Simulation summary

Within r2SCAN, CaTa2O6 (C2/m) is found to have a mean Bader effective charge QB of Ca of 1.67 e, a mean Bader effective charge QB of Ta of 2.96 e and a mean Bader effective charge QB of O of -1.27 e.

Within r2SCAN, ZrRhCuAl (F-43m) is found to have an E_f of -0.7 eV atom⁻¹.

PdPtAl3 (P3m1) was studied in r2SCAN, where its ρλ figure of merit along the worst transport axis equals 26.3 ×10⁻¹⁶ Ω m².

Within r2SCAN + spin-orbit coupling, Na2Sn(PO4)2 (P-3) is found to have a valence-band spin splitting Δv of 0.00 meV, a valence-band linear Rashba/Dresselhaus spin-splitting coefficient of 0.00 eV Å, a magnitude of the conduction-band spin splitting of 0.00 meV and a conduction-band spin-splitting coefficient α of 0.00 eV Å.

Within r2SCAN+rVV10, Ca6As2PI3 (C2/m) is found to have a calculated VBM–CBM gap of 1.8 eV.

Within r2SCAN+U, La4Ni3O8 (I4/mmm) is found to have an electron density-of-states effective mass of 2.7 m_0, a CB effective density of states at 300 K of 1.1e+20 cm^-3, a gap to the next-higher conduction band in the same spin channel of 0.09 eV, a hole effective mass mh* of 8.8 m_0, a mh* (DOS) of 7.2 m_0 and a Nv at 300 K of 4.9e+20 cm^-3.

Sc2ZrRu5Si2 (P4/mbm) was studied in r2SCAN, where its volume equals 16 Å3/atom.

Within r2SCAN+rVV10, C10H18N2O7 (Pc) is found to have a single-crystal elastic constant C44 of 10.9 GPa, a single-crystal elastic constant C55 of 8.8 GPa, a single-crystal elastic constant C66 of 9.2 GPa, a single-crystal elastic constant C15 of -0.5 GPa, a single-crystal elastic constant C25 of -1.7 GPa and a single-crystal elastic constant C35 of -0.3 GPa.

Within r2SCAN, Hf2Rh2BiAs (Pm) is found to have a calculated VBM–CBM gap of 0.5 eV.

Within r2SCAN, Sr2MgRh3Zn4 (P-4m2) is found to have a single-crystal elastic constant C11 of 108 GPa, a single-crystal elastic constant C12 of 48.1 GPa, a single-crystal elastic constant C13 of 72.7 GPa, a single-crystal elastic constant C33 of 112 GPa, a single-crystal elastic constant C44 of 31.8 GPa and a single-crystal elastic constant C66 of 27.4 GPa.

Within r2SCAN, ScPdCu (Cmcm) is found to have an E_f of -0.6 eV atom⁻¹.

Co2IrO6 (P42/mnm) was studied in r2SCAN+U, where its K/μ equals 2.43, its longitudinal wave speed cL equals 7.15 km s⁻¹, its vt equals 3.69 km s⁻¹, its mean sound speed equals 4.13 km s⁻¹, its T_Debye equals 584 K and its κ_min equals 1.8 W/m-K.